DFT results

compound & case & functional & remark & result \\
\hline
methylated amorphous SiO2 as a model for SiOCH, with 2.8 Si–CH3 nm⁻² and 1.4 OH nm⁻² & reaction [C2H3O2]* + Ru(dmbd)(CO)3 → [C2H3O2]Ru(dmbd)(CO)2* + CO (Ru(dmbd)(CO)3 = tricarbonyl(2,3-dimethylbutadiene)ruthenium) at a full inhibitor layer of acetic acid (bound by AcOH + OH* → C2H3O2* + H2O; 0.7 per nm²), A = 1.45 nm² per cell & rev-vdW-DF2//r2SCAN+rVV10 & not checked against measurements; from a constrained structure, not a true saddle; one patch of a glass that a learned potential made; the slab may have a lower form & transition-state energy (relative to the separated reactants) 1.33 eV; activation barrier (from the adsorbed state) 1.84 eV \\
amorphous Al2O3 with 7.2 OH per nm² & reaction O-H* + MoOF4 → O-MoOF3* + HF at a full inhibitor layer of acetylacetone (enol) (bound by Hacac + OH* → C5H7O2* + H2O; 3.6 per nm²), less one molecule per cell,, 1.11 nm² cell & rev-vdW-DF2//r2SCAN+rVV10 & not checked against measurements; one patch of a glass that a learned potential made; the slab has a lower form; the top may be a constrained point on the way into the layer & transition-state energy (relative to the separated reactants) -0.32 eV; shift of the transition-state energy by the inhibitor (inhibited less uninhibited surface, each at its best site) 0.71 eV \\
amorphous Si3N4 with surface densities of 4.3 NH2 and 4.3 NH per nm² & reaction [C2F3O2]* + HfCp(NMe2)3 → NMe2* + [C2F3O2]Hf(C5H5)(NMe2)2 (HfCp(NMe2)3 = (cyclopentadienyl)tris(dimethylamido)hafnium) at a full inhibitor layer of CF3COOH (bound by CF3COOH + NH2* → C2O2F3* + NH3; 3.4 per nm²), A = 1.16 nm² per cell & rev-vdW-DF2//r2SCAN+rVV10 & not checked against measurements; a higher saddle may lie on the way; its edge-sharing tetrahedra may be unusually reactive; one patch of a glass that a learned potential made; the slab has a lower form & transition-state energy (relative to the separated reactants) 2.46 eV; activation barrier (from the adsorbed state) 3.04 eV \\
W(110) (clean surface) & reaction Hf(NEtMe)4 → Hf(NEtMe)3* + NEtMe* (Hf(NEtMe)4 = tetrakis(ethylmethylamido)hafnium) at a full inhibitor layer of bis(dimethylamino)dimethylsilane (bound by SiMe2(NMe2)2 → SiC4H12N* + C2H6N*; 1.3 per nm²), A = 1.48 nm² per cell & rev-vdW-DF2//r2SCAN+rVV10 & not checked against measurements; an unconfirmed saddle; the inhibitors move aside, over an unknown barrier; the top may be a constrained point on the way into the layer & transition-state energy (relative to the separated reactants) 2.14 eV; activation barrier (from the adsorbed state) 2.87 eV; shift of the transition-state energy by the inhibitor (inhibited less uninhibited surface, each at its best site) 4.84 eV \\
a-HfO2 slab with 6.7 surface OH per nm² & reaction [C6H5N]H* + Hf(NEtMe)4 → [C6H5N]Hf(NEtMe)3* + HNEtMe (Hf(NEtMe)4 = tetrakis(ethylmethylamido)hafnium) at a full inhibitor layer of aniline (bound by aniline + OH* → C6H6N* + H2O; 4.2 per nm²), A = 1.19 nm² per cell & ωB97M-V//r2SCAN+rVV10 & not checked against measurements; a higher saddle may lie on the way; an unconfirmed saddle; one patch of a glass that a learned potential made & transition-state energy (relative to the separated reactants) 1.34 eV \\
Si32C16O48H32 supercell representing OSG (SiCOH) with one CH2 bridge per three oxygen bridges & reaction Si-O + H2 → Si-H + H-O of one molecule with one Si-O bond, search over bonds of this kind, lowest result & rev-vdW-DF2 on r2SCAN+rVV10 geometries & barely checked against measurements; the glass is a bond-switching model; probably about 0.2 eV too low, to judge by coupled cluster on molecules & transition-state energy (relative to the free gas and the empty glass) 2.10 eV \\
bare Ru(0001) & reaction C5HF6O2* + H2O → Hhfac + OH* at a full inhibitor layer of hexafluoroacetylacetone (enol) (bound by Hhfac → C5HO2F6* + ½ H2; 2.5 per nm²), 1.57 nm² cell & rev-vdW-DF2//r2SCAN+rVV10 & r2SCAN+rVV10 missed its lab check on layers' densities and losses & transition-state energy (relative to the separated reactants) 0.02 eV; reaction energy (from the separated reactants to the adsorbed products) 0.01 eV; reaction energy (from the separated reactants to the separated products) 0.96 eV; desorption energy of the gaseous product 0.95 eV \\
clean TiN(100) surface & reaction MoOF4 → MoOF3* + F* at a full inhibitor layer of acetic acid (bound by AcOH → C2H3O2* + ½ H2; 5.6 per nm²), A = 1.78 nm² per cell & optB88-vdW//r2SCAN+rVV10 & not checked against measurements; from a constrained structure, not a true saddle; the inhibitors move aside, over an unknown barrier & transition-state energy (relative to the separated reactants) -0.19 eV; shift of the transition-state energy by the inhibitor (inhibited less uninhibited surface, each at its best site) 3.36 eV \\
Mo(110) (clean surface) & reaction Mo(CO)6 → Mo(CO)5* + CO* at a full inhibitor layer of 1-hexyne (bound by BuCCH → C6H9* + ½ H2; 5.9 per nm²), A = 1.54 nm² per cell & r2SCAN+rVV10 & not checked against measurements; from a constrained structure, not a true saddle & transition-state energy (relative to the separated reactants) 5.45 eV; activation barrier (from the adsorbed state) 5.81 eV; shift of the transition-state energy by the inhibitor (inhibited less uninhibited surface, each at its best site) 10.77 eV \\
amorphous carbon-doped silicon oxide (SiCOH) with a methyl/Si molar ratio of unity (represented by Si22C22O33H66) & reaction Si-O + H2 → Si-H + H-O of one molecule with one Si-O bond, site selected for a low-energy activated complex, Si–O distance 1.63 Å, first shell of 3 O and 1 C for the attacked Si and 2 Si for the leaving O, Si–O–Si = 132° & r2SCAN+rVV10 & barely checked against measurements; the glass is a bond-switching model; probably about 0.2 eV too low, to judge by coupled cluster on molecules & transition-state energy (relative to the free gas and the empty glass) 2.45 eV; activation barrier (from the molecule's lowest state beside the bond) 2.55 eV \\
Si(100)-(2×1) with two H per dimer, one on each dimer atom & reaction Si-H* + Hf(MeCp)2Me2 → Si-Hf(MeCp)2Me* + CH4 (Hf(MeCp)2Me2 = dimethylbis(methylcyclopentadienyl)hafnium), A = 1.18 nm² per cell & ωB97M-V//r2SCAN+rVV10 & r2SCAN+rVV10 missed its lab check on barriers & transition-state energy (relative to the separated reactants) 0.50 eV \\
Cu(111) (clean surface) & reaction Hf(NEtMe)4 → Hf(NEtMe)3* + NEtMe* (Hf(NEtMe)4 = tetrakis(ethylmethylamido)hafnium) at a full inhibitor layer of ethanol (bound by EtOH → C2H5O* + ½ H2; 4.7 per nm²), less one molecule per cell,, A = 1.48 nm² per cell & optB88-vdW//r2SCAN+rVV10 & not checked against measurements; from a constrained structure, not a true saddle; the inhibitors move aside, over an unknown barrier & transition-state energy (relative to the separated reactants) -0.67 eV; activation barrier (from the adsorbed state) 0.56 eV; shift of the transition-state energy by the inhibitor (inhibited less uninhibited surface, each at its best site) 0.43 eV \\